At the HISS level, the FeRuLaP2 (100) surface (I-4m2) (7.8 Å slab) shows an average DOS within approximately ±0.2 eV of the Fermi level of 0.373 states/eV per atom.